FeCoAl12 [Amm2], neutral Co-on-Al antisite (next to 10 Al and 1 Fe), 28-atom cell, from the pure elements | PBEsol | defect formation enthalpy ΔH<sub>f</sub> -1.20 eV
Au<sub>3</sub>KNa<sub>2</sub>P<sub>2</sub> [R-3m, No. 166], V<sub>Na</sub><sup>×</sup> defect, 32-atom supercell, elemental reference states | PBEsol (remark: doubtful) | defect formation enthalpy ΔH<sub>f</sub> 1.38 eV
In5Ga3P4As4 [R3m], neutral P vacancy (site 2 of 4), 48-atom cell, from the pure elements | BEEF-vdW (remark: doubtful: it includes the strain energy of another functional's geometry) | defect formation enthalpy ΔH<sub>f</sub> 2.38 eV
Ag12CuIn3 [P4/mmm], neutral O interstitial, 32-atom cell, from the pure elements | r2SCAN+rVV10 (remark: doubtful: it includes the strain energy of another functional's geometry) | defect formation enthalpy ΔH<sub>f</sub> -0.71 eV
Ga<sub>3</sub>RhSr [I4mm, No. 107], V<sub>Rh</sub><sup>×</sup> defect, 25-atom supercell, elemental reference states | r2SCAN+D3(BJ)-ATM | defect formation enthalpy ΔH<sub>f</sub> 1.77 eV
CuSr [Pnma, No. 62], V<sub>Cu</sub><sup>×</sup> defect (site 1 of 2), 32-atom supercell, Cu-rich conditions | r2SCAN | defect formation enthalpy ΔH<sub>f</sub> 0.38 eV
Sr2CaPd4Sb3 [P-4m2], neutral Sb vacancy (5-fold site), 30-atom cell, from the pure elements | r2SCAN+SOC (remark: doubtful: it includes the strain energy of another functional's geometry) | defect formation enthalpy ΔH<sub>f</sub> 2.60 eV
N<sub>8</sub>ScZr<sub>6</sub> [Fm-3m, No. 225], V<sub>N</sub><sup>×</sup> defect (5-fold site), 30-atom supercell, elemental reference states | MS-PBEl (remark: doubtful: it includes the strain energy of another functional's geometry) | defect formation enthalpy ΔH<sub>f</sub> 3.08 eV
As<sub>2</sub>LaRhRu [I-4m2, No. 119], V<sub>La</sub><sup>×</sup> defect, 25-atom supercell, elemental reference states | r2SCAN | defect formation enthalpy ΔH<sub>f</sub> 3.30 eV
La<sub>8</sub>Pd<sub>5</sub>Pt [I-4, No. 82], V<sub>La</sub><sup>×</sup> defect (next to 3 Pd), 28-atom supercell, elemental reference states | MACE-MPA-0 (machine-learned potential) | defect formation enthalpy ΔH<sub>f</sub> 1.59 eV
Hf6MnSn2 [P-62m], neutral Hf vacancy (13-fold site), 27-atom cell, from the pure elements | OFR2 (remark: doubtful: it includes the strain energy of another functional's geometry) | defect formation enthalpy ΔH<sub>f</sub> 2.26 eV
Ba2Pd4Zn3Ga [P-4m2], neutral Ga-on-Zn antisite (4-fold site), 30-atom cell, from the pure elements | r2SCAN | defect formation enthalpy ΔH<sub>f</sub> -0.26 eV
Hf3Zr5N8 [P-1], neutral N vacancy (site 2 of 4), 32-atom cell, from the pure elements | PET-MAD-S 1.6 (machine-learned potential) | defect formation enthalpy ΔH<sub>f</sub> 3.22 eV
BaPdBiSb [P21/m], neutral Pd interstitial, 32-atom cell, from the pure elements | PBEsol | defect formation enthalpy ΔH<sub>f</sub> -0.23 eV
AsGa<sub>4</sub>In<sub>2</sub>N<sub>5</sub> [P3, No. 143], V<sub>N</sub><sup>×</sup> defect (next to 4 Ga), 36-atom supercell, elemental reference states | SevenNet-l3i5+D3(BJ) (machine-learned potential) | defect formation enthalpy ΔH<sub>f</sub> 2.75 eV
CMoV [P3m1, No. 156], v<sub>V</sub><sup>×</sup> defect, 27-atom supercell, elemental reference states | r2SCAN | defect formation enthalpy ΔH<sub>f</sub> 4.22 eV
CdHg2Zn3Te6 [Pm], neutral Cd-on-Te antisite (site 1 of 6), 24-atom cell, from the pure elements | PBEsol | defect formation enthalpy ΔH<sub>f</sub> 1.95 eV
AgBaMg [I4/mmm, No. 139], V<sub>Ba</sub><sup>×</sup> defect, 30-atom supercell, elemental reference states | HSE06 (remark: doubtful: it includes the strain energy of another functional's geometry) | defect formation enthalpy ΔH<sub>f</sub> 1.52 eV
O<sub>6</sub>Ra<sub>2</sub>ScW [Fm-3m, No. 225], V<sub>Ra</sub><sup>×</sup> defect, 40-atom supercell, elemental reference states | PBEsol | defect formation enthalpy ΔH<sub>f</sub> 2.95 eV
LiRuSiTa [F-43m, No. 216], Si<sub>Ru</sub><sup>×</sup> defect, 32-atom supercell, elemental reference states | LDA (remark: doubtful: it includes the strain energy of another functional's geometry) | defect formation enthalpy ΔH<sub>f</sub> 4.97 eV
Al<sub>3</sub>AsP<sub>2</sub> [Pm, No. 6], P<sub>Al</sub><sup>×</sup> defect (site 3 of 6), 48-atom supercell, elemental reference states | HSE06 (remark: doubtful: it includes the strain energy of another functional's geometry) | defect formation enthalpy ΔH<sub>f</sub> 3.57 eV
Cd<sub>3</sub>MgTe<sub>4</sub> [I-42m, No. 121], O<sub>i</sub><sup>×</sup> defect, 40-atom supercell, elemental reference states | r2SCAN | defect formation enthalpy ΔH<sub>f</sub> -0.82 eV
Y2Rh3Cu [R-3m], neutral Y vacancy, 24-atom cell, from the pure elements | PBEsol | defect formation enthalpy ΔH<sub>f</sub> 2.38 eV
AlKS<sub>2</sub> [C2, No. 5], K<sub>i</sub><sup>×</sup> defect, 32-atom supercell, elemental reference states | r2SCAN+rVV10 | defect formation enthalpy ΔH<sub>f</sub> 0.42 eV